Calculated properties

Formula & Space group & Functional & Remark & Result \\
\hline
Ta2NbWO6 & R3, #146 & PET-MAD-S 1.6 (machine-learned potential) & - & Voigt–Reuss–Hill shear modulus 99.07 GPa; modulus of elasticity (Hill average) 260.9 GPa; C11 318.2 GPa; C12 172.2 GPa; C13 185.4 GPa; C33 446.5 GPa \\
ZrPdGe2 & P4/nmm, #129 & GGA-PBEsol & - & Voigt–Reuss–Hill shear modulus 72.01 GPa; modulus of elasticity (Hill average) 182.7 GPa; C11 206.6 GPa; C12 112.0 GPa; C13 91.10 GPa; C33 188.1 GPa \\
Ba2AlTaO6 & Fm-3m, #225 & GGA-PBEsol & - & Voigt–Reuss–Hill shear modulus 104.9 GPa; modulus of elasticity (Hill average) 262.6 GPa; C11 276.8 GPa; C12 126.0 GPa; C44 130.8 GPa; highest zone-center phonon frequency of the computed cell 782.1 cm^-1 \\
ScPt7 & Fm-3m, #225 & MACE-MPA-0 (machine-learned potential) & - & Voigt–Reuss–Hill shear modulus 63.08 GPa; modulus of elasticity (Hill average) 172.4 GPa; C11 270.4 GPa; C12 187.5 GPa; C44 83.64 GPa; Poisson's ratio (Hill) 0.366 \\
KRbAuBr3I & Pm & SevenNet-l3i5 (machine-learned potential) & - & Voigt–Reuss–Hill shear modulus 3.64 GPa; modulus of elasticity (Hill average) 9.26 GPa; Poisson's ratio (Hill) 0.271; polycrystalline longitudinal sound velocity 1.717 km/s; polycrystalline transverse sound velocity 0.963 km/s; θD^el 92.12 K \\
MgPbZnSnTe4 & P2/m & GGA-PBEsol & - & Voigt–Reuss–Hill shear modulus 22.34 GPa; modulus of elasticity (Hill average) 58.33 GPa; Poisson's ratio (Hill) 0.306; polycrystalline longitudinal sound velocity 3.418 km/s; polycrystalline transverse sound velocity 1.808 km/s; θD^el 197.8 K \\
V2Pt3Zn & P4/mmm, #123 & PET-OMAD-S (machine-learned potential) & - & Voigt–Reuss–Hill shear modulus 113.4 GPa; modulus of elasticity (Hill average) 291.6 GPa; C11 425.8 GPa; C12 99.55 GPa; C13 164.6 GPa; C33 332.6 GPa \\
Fe2AlGa3 & C2, #5 & GGA-PBEsol & doubtful & Voigt–Reuss–Hill shear modulus 81.93 GPa; modulus of elasticity (Hill average) 204.4 GPa; highest zone-center phonon frequency of the computed cell 394.5 cm^-1; Poisson's ratio (Hill) 0.247; polycrystalline longitudinal sound velocity 5.667 km/s; polycrystalline transverse sound velocity 3.284 km/s \\
LaSrPdAg & Amm2, #38 & SevenNet-l3i5 (machine-learned potential) & - & Voigt–Reuss–Hill shear modulus 13.56 GPa; modulus of elasticity (Hill average) 36.21 GPa; Poisson's ratio (Hill) 0.335; polycrystalline longitudinal sound velocity 2.936 km/s; polycrystalline transverse sound velocity 1.461 km/s; θD^el 159.2 K \\
Ga3Al4As7 & R3m & PET-MAD-S 1.6+D3(BJ) (machine-learned potential) & - & Voigt–Reuss–Hill shear modulus 40.34 GPa; modulus of elasticity (Hill average) 101.3 GPa; C11 131.4 GPa; C12 42.38 GPa; C13 33.57 GPa; C33 140.2 GPa \\
FePd5 & P-62m & SevenNet-l3i5 (machine-learned potential) & - & Voigt–Reuss–Hill shear modulus 45.96 GPa; modulus of elasticity (Hill average) 126.4 GPa; C11 249.2 GPa; C12 149.5 GPa; C13 108.3 GPa; C33 286.1 GPa \\
Zr3N2S & P63/mmc & MACE-MPA-0 (machine-learned potential) & - & Voigt–Reuss–Hill shear modulus 109.0 GPa; modulus of elasticity (Hill average) 277.5 GPa; C11 338.7 GPa; C12 131.1 GPa; C13 141.9 GPa; C33 325.6 GPa \\